Calculated properties

At the DFT (PBEsol) level, a (1 0 0)-oriented ScGe2 surface (Cmcm, no. 63) (7.7-Å-thick slab) shows a density of states within about 0.2 eV of the Fermi level of 0.576 states/eV per atom.
According to HSE06 hybrid DFT, a neutral Ga-on-In antisite defect in InGa3P2As2 (P3m1, no. 156) (32-atom cell, μi = μi(pure element)) (remark: doubtful: it includes the strain energy of another functional's geometry) has a defect formation energy of -0.41 eV.
According to PBEsol+U, LiTl2FeF6 (Fm-3m, no. 225) has a largest spin moment on one atom of 4.240 μB.
At the MACE-MPA-0 (machine-learned potential) level, a Sb-on-Pb substitution (next to 2 S and 4 Se) in Pb5SSe4 (I4/m, no. 87) (1/15 substitution) shows a substitution energy of 0.92 eV.